DFT results

## rutile (TiO₂), Ru replacing Ti, charge -1, spin 1/2, about D2h symmetry, nucleus: Ru with 6 O at 2.00 to 2.05 Å, part of the defect and with the most spin
r²SCAN on HSE06 geometries results
remark: not checked against measurements
¹⁰¹Ru quadrupole coupling constant CQ: -119 MHz